First-principles data

Q: What does revTPSS give for Al2Ga2InAs5 (#119) (uniaxially strained by -1.5% along [110])?
A: The calculated E_g is 0.77 eV.

Task: estimate the PBEsol+DMFT result for MnCuYGe2 (#119) (+1.5% uniaxial deformation along [110], cell otherwise fixed).
Answer: calculated E_g 0.00 eV

Q: What does DFT-HSE06 give for ScInW2N6 (Pm) (-3% biaxial strain in the (100) plane)?
A: The calculated E_g is 2.44 eV.

Task: estimate the HSE03+SOC result for SnSTe (P63mc) (+1% uniaxial strain along [1-100]).
Answer: calculated E_g 0.00 eV

Task: estimate the evGW@r2SCAN result for Sb4Se4BrCl3 (#156) (uniaxially strained by -3.6% along [1-100]).
Answer: calculated E_g 1.70 eV

Q: What does DFT-HSE06 give for dipotassium monosulfide (#62)?
A: The calculated E_g is 3.34 eV.

Q: What does DSH give for K2AcLaSe4 (P2/m)?
A: The calculated E_g is 3.92 eV.

Q: What does DD-RSH-CAM give for KTlCu2Br2Cl2 (C2)?
A: The calculated E_g is 5.51 eV.

Task: estimate the HISS result for CuAgF6 (#149).
Answer: calculated E_g 3.28 eV

Q: What does HSE12s give for Si2GeSn (#8)?
A: The calculated E_g is 0.28 eV.

Q: What does DFT-HSE06 give for AlBaAs2O8 (#164)?
A: The calculated E_g is 0.00 eV.

Task: estimate the DFT-r2SCAN result for Hg2CdSSe2 (#36) (remark: doubtful: the gap is so narrow that the bands may be crossed or inverted).
Answer: calculated E_g 0.11 eV

Q: What does DFT-HSE06 give for Zn2Cd2SeS3 (#5) (cell parameters taken from Mg2Zn2SeS3)?
A: The calculated E_g is 2.53 eV.

Task: estimate the DFT (LDA) result for VZrTi2Ge2 (#115) (-1.5% (001) biaxial strain).
Answer: calculated E_g 0.00 eV

Q: What does optPBE-vdW give for ZnNiRuTi (#47)?
A: The calculated E_g is 0.00 eV.

Q: What does DFT-HSE06 give for GaNiZnBa (#160)?
A: The calculated E_g is 0.00 eV.

Task: estimate the vdW-DF3-opt2 result for CaGeTe2 (#123).
Answer: calculated E_g 0.76 eV

Task: estimate the PBEsol+SOC result for Ir2Rh (#164).
Answer: calculated E_g 0.00 eV

Task: estimate the DFT (LDA) result for zinc monosulfide (#156) (-0.5% (10-10) biaxial strain).
Answer: calculated E_g 2.11 eV
Experiment gives unstrained ZnS (β (cubic)) a band gap of 3.6 eV (direct).

Q: What does WC give for NiLi3 (P4/mmm)?
A: The calculated E_g is 0.00 eV.

Task: estimate the GAM result for Pt3V (#221) (uniaxially strained by +1.5% along [001]).
Answer: calculated E_g 0.00 eV

Task: estimate the DFT-HSE06 result for potassium metagallate (#33) (cell parameters taken from KAlO2).
Answer: calculated E_g 5.18 eV

Q: What does optB88-vdW give for BaAu2SnS2Se2 (C2)?
A: The calculated E_g is 1.03 eV.

Q: What does DD-r2SCANH give for OsTiTe (#216)?
A: The calculated E_g is 1.09 eV.